Computed values

Compound & Symmetry & Functional & Elastic Debye temperature [K] \\
\hline
Nb2Mo & P-3m1, #164 & GGA-PBEsol & 323.5 \\